First-principles data

T-phase (P42/nmc) HfO$_2$ (112) film with 8 layers of metal ions and vacuum on both sides, indexed with a = 3.6 Å, b = 3.6 Å, c = 5.2 Å, O adatoms in a peroxo configuration, 1 per 36 Å² cell on each face by HSE06 on r²SCAN+rVV10 geometries (remark: this method missed its lab check; the k-mesh can miss a band edge) => ionization energy from the bulk VBM at the surface with the higher vacuum level 9.41 eV, ionisation potential from the bulk valence band maximum at the lower-vacuum-level face 8.28 eV